DFT results

compound	system	method	remark	relaxation volume in charge state -1 with the Fermi level at the valence band maximum [Å3]	Ω_rel for q = -1 with E_F at the conduction-band minimum [Å3]
beta-Si₃N₄	Ag substituting for Si, ground-state configuration in each charge state	DD-r2SCAN	not checked against measurements	12.5	10.2